DFT results

Task: estimate the PET-OMat-S+D3(BJ) (machine-learned potential) result for trigonal HfSSe (P3m1).
Answer: atomic volume 22.9 Å³ per atom

Task: estimate the PET-OMat-S (machine-learned potential) result for tetragonal O₆Sr₂TiZr (I4/m) (+3% biaxial strain in the (110) plane).
Answer: atomic volume 13.8 Å³ per atom